First-principles data

formula	space group	method	remark	theoretical band gap [eV]
monoclinic Sc3Gd2Rb5O10	C2/m, #12	HSE06 hybrid DFT	-	4.8
orthorhombic Al2SrS4	Cccm, #66	r2SCAN meta-GGA	-	4.4
tetragonal SnAu4S2F4	P4/mnc, #128	HSE06 hybrid DFT	-	2.0
monoclinic AlCsGeO4	P21, #4	HSE06 hybrid DFT	-	5.5
tetragonal ZnDyAsO	P4/nmm, #129	HSE06 hybrid DFT	4f levels left out	1.8
Ca2Cd15Al2Si6O32	P-1	an optimally tuned hybrid with spin-orbit coupling	-	4.2
monoclinic W3TeS5	C2/m, #12	HSE06 hybrid DFT	-	1.2
tetragonal Si13Se2	P-4m2, #115	HSE06 hybrid DFT	-	0.8
monoclinic W4Gd2O15	P21/c, #14	HSE06 hybrid DFT	-	5.5
monoclinic Mo2ZnO4	P2, #3	r2SCAN+U	-	2.3
triclinic Ti8Si16O47Se	P1, #1	r2SCANh	-	2.9
orthorhombic GaNi2NaO6	Pmm2, #25	r2SCAN+U+rVV10	-	1.7
tetragonal Th3AsN3	P42/mnm, #136	HSE06 hybrid DFT	-	1.6
orthorhombic CaCO3·H2O	Cmcm, #63	r2SCAN+rVV10	-	5.0
triclinic MoW7SnMg23O48	P1, #1	r2SCANh	-	0.8
rhombohedral RhAlO3	R-3, #148	HSE06 hybrid DFT	-	3.5
rhombohedral Zn8Cd7GdAsTe7Se8	R3m, #160	r2SCANh	-	1.6
orthorhombic K2GeSi10	Ama2, #40	HSE06 hybrid DFT	-	0.1
Al2WO6	P321	r2SCAN meta-GGA	-	3.0
hexagonal BiMn2Te	P-6m2, #187	r2SCAN meta-GGA	-	0.0
Ac3Cu4Si4	Pmmn	r2SCAN meta-GGA	-	0.0
tetragonal Li2Cs3SiSe2	P-42m, #111	HSE06 hybrid DFT	-	2.1
tetragonal ZnZrP2O8	I-4m2, #119	HSE06 hybrid DFT	-	6.2
SmAgTiO4	P-421m	HSE06 hybrid DFT	4f levels left out	2.9
CoAlO3	R3c	HSE06 hybrid DFT	-	3.9
monoclinic GeNbO3F	P21/c, #14	r2SCAN+rVV10	-	2.8
monoclinic Sn8InLi6Br24	C2, #5	HSEsol	-	2.4
trigonal Ca4SH8O7	P3m1, #156	HSE06 hybrid DFT	-	5.2
rhombohedral LaLi6Sb3	R-3m, #166	G0W0 with spin-orbit coupling	-	0.5
tetragonal OsTi2	I4/mmm, #139	r2SCAN meta-GGA	-	0.0
Sr3SnS	Pnma	HSE06 hybrid DFT	-	1.2
monoclinic BaSiBO4F	Cc, #9	HSE06 hybrid DFT	-	7.6